Calculated properties

* pristine iridium (111) substrate, surface Ir atom (bonded to 9 Ir, and to Si of the adsorbate; 0.1 Å above the adsorbate-free surface's top heavy atom; one of 2 alike) beside reacted SiH2I2 (split into SiH (on Ir), H (on Ir) and 2 × I (on Ir)), adsorbed at a surface density of 0.98 × 10¹⁴ per cm²: PBEsol ΔSCF on r2SCAN+rVV10 geometries (remark: its lab check passed, but had no case like this; other products may be lower) core-level Ir 4f7/2 binding energy (from the Fermi level, calibrated to one measured line) 60.38 eV, core-level Ir 4f7/2 binding-energy shift (relative to the substrate's own line) -0.42 eV